With LC-ωPBE-D3(BJ)/SMD//B3LYP-D4 with no outer waters, we obtain for the aqueous conversion of [Cd(C2H4NO2)(OH)(H2O)4] (octahedral, singlet, ligand bound by 1 amine N) to [Cd(C2H4NO2)(OH)(H2O)2] (trigonal bipyramidal, singlet, ligand bound by 1 amine N and 1 carboxyl O) (balanced by liquid water; ligand, in any protonation state: glycinate) (remark: not checked against measurements) a Gibbs energy change under standard-state conditions at 25 °C of -35.1 kJ/mol. With ωB97M-V/SMD//B3LYP-D4 with no outer waters, we obtain for the aqueous conversion of [Ce(C7H5O2)(H2O)7]²⁺ (capped square antiprismatic, doublet, ligand bound by 2 carboxyl O) to [Ce(C7H5O2)(H2O)8]²⁺ (tricapped trigonal prismatic, doublet, ligand bound by 1 carboxyl O) (balanced by liquid water; ligand, in any protonation state: benzoate) (remark: not checked against measurements) a Gibbs energy change under standard-state conditions at 25 °C of 6.7 kJ/mol. With r2SCAN-D4/SMD//B3LYP-D4 with no outer waters, we obtain for the aqueous conversion of [Y(C4H5O6)(H2O)6]²⁺ (dodecahedral, singlet, ligand bound by 1 alcohol OH and 1 carboxyl O, protonated at alcohol O, carboxyl O and coordinated alcohol O) to [Y(C4H5O6)(H2O)5]²⁺ (dodecahedral, singlet, ligand bound by 2 alcohol OH and 1 carboxyl O, protonated at carboxyl O and coordinated alcohol O ×2) (balanced by liquid water; ligand, in any protonation state: L-tartrate) (remark: not checked against measurements) a Gibbs energy change under standard-state conditions at 25 °C of 20.4 kJ/mol. With ωB97M-V/SMD//B3LYP-D4 with 12 explicit outer waters and a learned potential's vibrations, we obtain for the aqueous conversion of [Y(C3H2O4)2(H2O)5]⁻ (square antiprismatic, singlet, ligand bound by 3 carboxyl O) to [Y(C3H2O4)2(H2O)4]⁻ (dodecahedral, singlet, ligand bound by 4 carboxyl O) (balanced by liquid water; ligand, in any protonation state: malonate) (remark: not checked against measurements; unsure by about 10 kJ/mol) a Gibbs energy change under standard-state conditions at 25 °C of 4.0 kJ/mol. With LC-ωPBE-D3(BJ)/SMD//B3LYP-D4 with no outer waters, we obtain for the aqueous conversion of [Bi(NO3)2(H2O)4]⁺ (distorted dodecahedral, singlet, ligand bound by 4 O) to [Bi(NO3)2(H2O)6]⁺ (dodecahedral, singlet, ligand bound by 2 O) (balanced by liquid water; ligand, in any protonation state: nitrate) (remark: not checked against measurements) a Gibbs energy change under standard-state conditions at 25 °C of 18.6 kJ/mol. Calculations on the aqueous conversion of [Cu(C8H4O4)(H2O)5] (octahedral, doublet, ligand bound by 1 carboxyl O) to [Cu(C8H4O4)(H2O)3] (square pyramidal, doublet, ligand bound by 2 carboxyl O) (balanced by liquid water; ligand, in any protonation state: phthalate) with PBE0-D3(BJ)/SMD//B3LYP-D4 with no outer waters (remark: not checked against measurements) yield a Gibbs energy change under standard-state conditions at 25 °C of -15.5 kJ/mol. Calculations on the aqueous conversion of [Sn(C2HO4)(H2O)3]⁺ (roughly square pyramidal, singlet, ligand bound by 2 carboxyl O, protonated at carboxyl O) to [Sn(C2HO4)(H2O)2]⁺ (seesaw, singlet, ligand bound by 2 carboxyl O, protonated at carboxyl O) (balanced by liquid water; ligand, in any protonation state: oxalate) with ωB97M-V/SMD//B3LYP-D4 with no outer waters (remark: not checked against measurements) yield a Gibbs energy change under standard-state conditions at 25 °C of -4.1 kJ/mol. Calculations on the aqueous conversion of [Ce(C5H7O2)(H2O)6]³⁺ (square antiprismatic, singlet, ligand bound by 2 carbonyl O) to [Ce(C5H7O2)(H2O)8]³⁺ (bicapped square antiprismatic, singlet, ligand bound by 2 carbonyl O) (balanced by liquid water; ligand, in any protonation state: acetylacetonate) with LC-ωPBE-D3(BJ)/SMD//B3LYP-D4 with no outer waters (remark: not checked against measurements) yield a Gibbs energy change under standard-state conditions at 25 °C of 47.2 kJ/mol. Calculations on the aqueous conversion of [WF3(OH)(H2O)2] (octahedral, triplet) to [WF3(OH)(H2O)2] (octahedral, singlet) with ωB97M-V/SMD//B3LYP-D4 with no outer waters (remark: not checked against measurements) yield a Gibbs energy change under standard-state conditions at 25 °C of 54.1 kJ/mol. Calculations on the aqueous conversion of [Ru(C2H7NO)(OH)(H2O)4]⁺ (octahedral, singlet, ligand bound by 1 amine N, protonated at alcohol O) to [Ru(C2H6NO)(H2O)4]⁺ (octahedral, singlet, ligand bound by 1 alcohol O and 1 amine N) (balanced by liquid water; ligand, in any protonation state: ethanolamine) with r2SCAN-D4/SMD//B3LYP-D4 with no outer waters (remark: not checked against measurements) yield a Gibbs energy change under standard-state conditions at 25 °C of -5.2 kJ/mol. Calculations on the aqueous conversion of [Hf(H2P2O7)(OH)2(H2O)4] (pentagonal bipyramidal, singlet, ligand bound by 1 phosphoryl O, protonated at phosphoryl O ×2) to [Hf(H2P2O7)(OH)2(H2O)4] (square antiprismatic, singlet, ligand bound by 2 phosphoryl O, protonated at phosphoryl O ×2) (ligand, in any protonation state: pyrophosphate) with ωB97M-V/SMD//B3LYP-D4 with 12 explicit outer waters and a learned potential's vibrations (remark: not checked against measurements; unsure by about 10 kJ/mol) yield a Gibbs energy change under standard-state conditions at 25 °C of 38.0 kJ/mol. With PBE0-D3(BJ)/SMD//B3LYP-D4 with no outer waters, we obtain for the aqueous conversion of [Cd(C2H5O7P2)(H2O)4]⁻ (octahedral, singlet, ligand bound by 2 phosphoryl O, protonated at alcohol O and phosphoryl O) to [Cd(C2H5O7P2)(H2O)3]⁻ (trigonal bipyramidal, singlet, ligand bound by 2 phosphoryl O, protonated at alcohol O and phosphoryl O) (balanced by liquid water; ligand, in any protonation state: 1-hydroxyethane-1,1-diphosphonate) (remark: not checked against measurements) a Gibbs energy change under standard-state conditions at 25 °C of 8.5 kJ/mol. With r2SCAN-D4/SMD//B3LYP-D4 with no outer waters, we obtain for the aqueous conversion of [Mg(C2H5O7P2)(H2O)4]⁻ (octahedral, singlet, ligand bound by 2 phosphoryl O, protonated at alcohol O and phosphoryl O) to [Mg(C2H5O7P2)(H2O)3]⁻ (square pyramidal, singlet, ligand bound by 2 phosphoryl O, protonated at alcohol O and phosphoryl O) (balanced by liquid water; ligand, in any protonation state: 1-hydroxyethane-1,1-diphosphonate) (remark: not checked against measurements) a Gibbs energy change under standard-state conditions at 25 °C of 19.4 kJ/mol. Calculations on the aqueous conversion of [Cu(C6H18N4)(H2O)]²⁺ (square pyramidal, doublet, ligand bound by 4 amine N) to [Cu(C6H18N4)]²⁺ (square planar, doublet, ligand bound by 4 amine N) (balanced by liquid water; ligand, in any protonation state: triethylenetetramine) with r2SCAN-D4/SMD//B3LYP-D4 with no outer waters (remark: not checked against measurements) yield a Gibbs energy change under standard-state conditions at 25 °C of 5.2 kJ/mol. With LC-ωPBE-D3(BJ)/SMD//B3LYP-D4 with no outer waters, we obtain for the aqueous conversion of [Hf(C5H7O2)2(OH)2(H2O)] (pentagonal bipyramidal, singlet, ligand bound by 4 carbonyl O) to [Hf(C5H7O2)2(OH)2] (octahedral, singlet, ligand bound by 4 carbonyl O) (balanced by liquid water; ligand, in any protonation state: acetylacetonate) (remark: not checked against measurements) a Gibbs energy change under standard-state conditions at 25 °C of -21.7 kJ/mol. Calculations on the aqueous conversion of [WO(C7H4O3)(OH)2(H2O)] (octahedral, singlet, ligand bound by 1 carboxyl O and 1 phenolic O) to [WO2(C7H5O3)(OH)(H2O)] (octahedral, singlet, ligand bound by 1 carboxyl O and 1 phenolic O, protonated at carboxyl O) (balanced by liquid water; ligand, in any protonation state: salicylate) with ωB97M-V/SMD//B3LYP-D4 with 12 explicit outer waters and a learned potential's vibrations (remark: not checked against measurements; unsure by about 10 kJ/mol) yield a Gibbs energy change under standard-state conditions at 25 °C of 14.0 kJ/mol. Calculations on the aqueous conversion of [MoO(C2O4)(OH)(H2O)2] (distorted octahedral, doublet, ligand bound by 2 carboxyl O) to [MoO(C2HO4)(OH)2(H2O)2] (octahedral, doublet, ligand bound by 1 carboxyl O, protonated at carboxyl O) (balanced by liquid water; ligand, in any protonation state: oxalate) with LC-ωPBE-D3(BJ)/SMD//B3LYP-D4 with no outer waters (remark: not checked against measurements) yield a Gibbs energy change under standard-state conditions at 25 °C of 31.7 kJ/mol. With r2SCAN-D4/SMD//B3LYP-D4 with no outer waters, we obtain for the aqueous conversion of [Ga(C3H4N2)2(OH)(H2O)3]²⁺ (octahedral, singlet, ligand bound by 2 ring N, protonated at ring N ×2) to [Ga(C3H4N2)2(OH)(H2O)]²⁺ (tetrahedral, singlet, ligand bound by 2 ring N, protonated at ring N ×2) (balanced by liquid water; ligand, in any protonation state: imidazole) (remark: not checked against measurements) a Gibbs energy change under standard-state conditions at 25 °C of 18.8 kJ/mol. With LC-ωPBE-D3(BJ)/SMD//B3LYP-D4 with no outer waters, we obtain for the aqueous conversion of [Au(C10H13N2O8)(OH)]³⁻ (linear, singlet, ligand bound by 1 carboxyl O, protonated at amine N) to [Au(C10H12N2O8)]³⁻ (linear, singlet, ligand bound by 2 carboxyl O) (balanced by liquid water; ligand, in any protonation state: ethylenediaminetetraacetate) (remark: not checked against measurements) a Gibbs energy change under standard-state conditions at 25 °C of 1.2 kJ/mol. Calculations on the aqueous conversion of [WO2(C3H3O4)2(OH)]⁻ (distorted octahedral, singlet, ligand bound by 3 carboxyl O, protonated at carboxyl O ×2) to [WO(C3H2O4)(C3H3O4)(OH)2]⁻ (octahedral, singlet, ligand bound by 3 carboxyl O, protonated at carboxyl O) (balanced by liquid water; ligand, in any protonation state: malonate) with ωB97M-V/SMD//B3LYP-D4 with no outer waters (remark: not checked against measurements) yield a Gibbs energy change under standard-state conditions at 25 °C of -3.2 kJ/mol. With ωB97M-V/SMD//B3LYP-D4 with 12 explicit outer waters and a learned potential's vibrations, we obtain for the aqueous conversion of [Ba(C2H3O2)(H2O)8]⁺ (capped square antiprismatic, singlet, ligand bound by 1 carboxyl O) to [Ba(C2H3O2)(H2O)6]⁺ (dodecahedral, singlet, ligand bound by 2 carboxyl O) (balanced by liquid water; ligand, in any protonation state: acetate) (remark: not checked against measurements; unsure by about 10 kJ/mol) a Gibbs energy change under standard-state conditions at 25 °C of 19.0 kJ/mol. Calculations on the aqueous conversion of [VO2(C2H5NO2)2(H2O)]⁺ (trigonal bipyramidal, singlet, ligand bound by 2 carboxyl O, protonated at amine N ×2) to [VO(C2H5NO2)2(OH)2(H2O)]⁺ (octahedral, singlet, ligand bound by 2 carboxyl O, protonated at amine N ×2) (balanced by liquid water; ligand, in any protonation state: glycinate) with PBE0-D3(BJ)/SMD//B3LYP-D4 with no outer waters (remark: not checked against measurements) yield a Gibbs energy change under standard-state conditions at 25 °C of 10.0 kJ/mol. With r2SCAN-D4/SMD//B3LYP-D4 with no outer waters, we obtain for the aqueous conversion of [Sb(C2H4NO2)2(OH)(H2O)] (distorted pentagonal pyramidal, singlet, ligand bound by 2 amine N and 2 carboxyl O) to [Sb(C2H4NO2)2(OH)] (square pyramidal, singlet, ligand bound by 2 amine N and 2 carboxyl O) (balanced by liquid water; ligand, in any protonation state: glycinate) (remark: not checked against measurements) a Gibbs energy change under standard-state conditions at 25 °C of -5.1 kJ/mol. With ωB97M-V/SMD//B3LYP-D4 with 12 explicit outer waters and a learned potential's vibrations, we obtain for the aqueous conversion of [Hg(C6H5N3)(H2O)5]²⁺ (octahedral, singlet, ligand bound by 1 ring N, protonated at ring N) to [Hg(C6H5N3)(H2O)4]²⁺ (square pyramidal, singlet, ligand bound by 1 ring N, protonated at ring N) (balanced by liquid water; ligand, in any protonation state: benzotriazole) (remark: not checked against measurements; unsure by about 10 kJ/mol) a Gibbs energy change under standard-state conditions at 25 °C of 1.0 kJ/mol.